DFT results

r2SCAN with HSE06 band edges gives Zn2TiO4 (space group P4322) a Fermi-level limit for hole doping measured upward from the top of the valence band of 1.95 eV and an n-type doping limit below the CBM of 0.46 eV.

r2SCAN+rVV10 with HSE06 band edges gives a missing cadmium atom (v_Cd) in orthorhombic Cu2CdGeTe2Se2 (space group #42) an acceptor ionization energy (-1/0) of 0.03 eV, a transition level ε(-1/0) measured down from the CBM of 0.58 eV, a transition level ε(-2/-1) measured from the VBM of 0.12 eV and a transition level ε(-2/-1) measured down from the CBM of 0.49 eV.

r2SCAN+rVV10 gives the (011) monoclinic HgCN2 surface (space group #14) (outermost layer Hg, subsurface N, C and N, from the bulk band edges) a conduction band minimum below the vacuum level of 3.67 eV.

r2SCAN+rVV10 gives the (10-11) surface of Mg3BiSb (space group P3m1) (ending in Mg over Bi, from the bulk band edges) an ionization potential (IP) of 3.67 eV.

DFT-HSE06 gives interstitial H in CuAlSnSe4 (space group I-4) (remark: further charges may be stable) a transition level ε(-1/+1) measured from the VBM of 1.29 eV and a transition level ε(-1/+1) measured down from the CBM of 0.29 eV.

r2SCAN with HSE06 band edges predicts that V on Ca's site in CaV2O6 (space group C2/m) has a ZPL position for electron capture by a center of charge +2 of 2.41 eV, a Franck–Condon shift for electron capture at charge +2 of 0.53 eV, a ⟨ħω⟩ (e⁻ capture, initial q = +2) of 71 meV, a lower bound to the Huang-Rhys S factor for electron capture at a centre in charge state +2 of 7.5, a classical electron capture barrier ΔE_b (initial charge +2) of 1.67 eV and a vertical emission energy for radiative electron capture by the +2 state of 1.88 eV.

DFT-r2SCAN gives the (100) cubic Ta8CN7 surface (space group #225) (outermost layer Ta4N4, subsurface Ta4CN3 and, on the other side, outermost layer Ta4CN3, subsurface Ta4N4) an average isotropic surface stress (positive = tensile) of 8.0 N/m.

HSE06 on a learned potential's paths predicts that Sn migration by the interstitial mechanism in Ba2Sn (space group Fm-3m) (path: the easiest) has an activation energy for migration of 0.62 eV.

DFT-r2SCAN gives the (001) tetragonal TmCuAs2 surface (space group #129) (outermost layer a half-occupied layer of As, subsurface Tm) a half the trace of the surface stress tensor (tensile positive) of 0.0 N/m.

DFT-r2SCAN predicts that the (110) ullmannite-type PdSbSe surface (outermost layer Se, subsurface Pd2SbSe) has a vacuum work function of 5.08 eV.

DFT-r2SCAN predicts that the Cd_Pd + Pd_Cd antisite pair in orthorhombic EuPdCd (space group #62) (charge: 0) has an E_f (close antisite pair) of 0.97 eV.

DFT-r2SCAN predicts that the (111) cubic GaMo4Se8 surface (outermost layer Ga, subsurface Se) has a vacuum work function of 5.47 eV.

r2SCAN with HSE06 band edges gives a substitutional fluorine impurity at the oxygen site (F_O) in tetragonal Sr2RhTaO6 (space group #87) (site 8h at 0.22 0.29 0) (remark: further charges may be stable) a no. of unpaired e⁻ (charge +1) of 0.00 and a no. of unpaired e⁻ (charge 0) of 1.

r2SCAN+U gives the (210) βI-Li2CoSiO4 surface (outermost layer 2 Li, subsurface 2 O) a sphere-integrated magnetic moment of the topmost cobalt atoms of 2.42 Bohr magnetons.

r2SCAN+U gives the (001) surface of Ni2FeO2(BO3) (space group Pbam) (ending in half a plane of Ni3O4 over NiFe2O6B2) a height of occupied surface states above the valence-band maximum (VBM) of 0.20 eV and a half the trace of the surface stress tensor (tensile positive) of 0.4 N/m.

DFT-r2SCAN gives the (001) monoclinic Sr2PtIn2 surface (space group #12) (outermost layer In, subsurface Sr) a vacuum work function of 3.46 eV.

DFT-r2SCAN gives the (0001) surface of HoB2 (space group P6/mmm) (ending in half a plane of Ho over 2 B) a change in distance of the outermost Ho atoms from the slab midplane on relaxation of -0.19 angstrom.

r2SCAN with HSE06 band edges gives Y on Cs's site in Cs3Y(PO4)2 (space group P21) (site 2a at 0.33 0.6 0.96, in the growth that favours it most) (remark: further charges may be stable) a formation energy E_f of the defect with charge +2 for a Fermi level at the top of the valence band of -4.79 eV, a formation energy E_f of the defect with charge +1 for a Fermi level at the top of the valence band of 0.06 eV and a formation energy E_f of the defect with charge 0 for a Fermi level at the top of the valence band of 5.43 eV.

DFT-HSE06 gives Mg on Al's site in GaAl2P3 (space group Cc) (site 4a at 0.5 0.08 0.5) an acceptor ionization energy (-1/0) of 0.08 eV and a transition level ε(-1/0) measured down from the CBM of 2.21 eV.

DFT-r2SCAN gives the (112) tetragonal Pd5GaAs surface (space group #123) (outermost layer 2 Pd, subsurface PdGaAs) a change in distance of the outermost Pd atoms from the slab midplane on relaxation of -0.14 angstrom.

DFT-HSE06 predicts that N on O's site next to N on O's site in wurtzite ZnO (space group P63mc) has an association energy for E_F = E_v + E_g/2 (positive means attraction) of 1.88 eV, an association energy for n-type limit, E_F = E_c (positive means attraction) of -0.47 eV and an association energy for neutral defects (positive means attraction) of 0.16 eV.

DFT-r2SCAN gives the (110) cubic FeBe5 surface (space group #216) (outermost layer FeBe3, subsurface 2 Be) a vacuum work function of 4.44 eV.

r2SCAN with HSE06 band edges gives a substitutional erbium impurity at the praseodymium site (Er_Pr) in cuspidine-type Pr4Ga2O9 (site 4e at 0.47 0.59 0.19) a non-4f unpaired-electron count for net charge +1 of 1 and a non-4f unpaired-electron count for net charge 0 of 0.00.

r2SCAN+U gives monoclinic CuMnO2 a formation energy of -1.50 eV per atom.

r2SCAN with HSE06 band edges predicts that Se on Zn's site in ZnGa2Se4 (space group P-42m) (in the growth that favours it most) has a formation energy E_f of the defect with charge +2 for a Fermi level at the top of the valence band of 0.41 eV, a formation energy E_f of the defect with charge +1 for a Fermi level at the top of the valence band of 0.78 eV, a formation energy E_f of the defect with charge 0 for a Fermi level at the top of the valence band of 1.51 eV, a formation energy E_f of the defect with charge -1 for a Fermi level at the top of the valence band of 3.22 eV and a formation energy E_f of the defect with charge -2 for a Fermi level at the top of the valence band of 5.13 eV.

DFT-r2SCAN gives the (20-1) monoclinic K2PaF7 surface (space group #15) (outermost layer a half-occupied layer of F, subsurface F) a change in distance of the outermost F atoms from the slab midplane on relaxation of 0.28 angstrom.

DFT-r2SCAN gives cubic BaSnO3 a Sn–O nearest-neighbor distance of 2.07 angstrom and a Ba–O nearest-neighbor distance of 2.92 angstrom.

DFT-r2SCAN gives UNiGa (space group P-62m) a Ni–Ga nearest-neighbor distance of 2.53 angstrom and a U–Ni nearest-neighbor distance of 2.82 angstrom.

r2SCAN+rVV10 predicts that the (001) surface of NbF4 (space group I4/mmm) (ending in F over NbF2, from the bulk band edges) has an ionization potential (IP) of 6.17 eV.

r2SCAN+rVV10 predicts that monoclinic Y6CN2 (space group #12) has a vertical distance between the top and bottom atoms of a layer of 2.77 angstrom, a center-to-center distance between adjacent layers in the bulk of 5.96 angstrom and a shortest interlayer contact of 3.84 angstrom.

DFT-r2SCAN predicts that the (001) orthorhombic LiYbAs surface (space group #62) (outermost layer Li, subsurface As) has a half the trace of the surface stress tensor (tensile positive) of 1.2 N/m.

DFT-HSE06 predicts that the complex formed by a substitutional aluminum impurity at the hafnium site and a substitutional strontium impurity at the hafnium site (Al_Hf–Sr_Hf) in baddeleyite-type HfO2 (remark: the host may rearrange around Al_Hf–Sr_Hf(0); the host may rearrange around Sr_Hf(0)) has an association energy for (Al_Hf–Sr_Hf)^{0} formed from Al_Hf^{0} + Sr_Hf^{0} (positive means attraction) of 1.59 eV.